Calculated properties

| crystal | symmetry | system | method | remark | result |
|---|---|---|---|---|---|
| MgCuZn2 | Cmmm | - | DFT (r2SCAN) | - | volume 15 Å^3/atom |
| K3ZnF6 | P-1 | (001) plane strained biaxially by +3% | DFT (r2SCAN) | doubtful: a missing or small moment may come from starting with too little spin, or none | mean density of states in a window of roughly ±0.2 eV centred on E_F 1.004 states/eV per atom |
| half-Heusler ZrRuTe | - | - | DFT (r2SCAN) | - | CBM effective mass 0.45 m0 |
| MnZnGa | P4/nmm | - | DFT (LDA) | doubtful: it includes the strain energy of another functional's geometry | ΔE_f 0.1 eV/atom |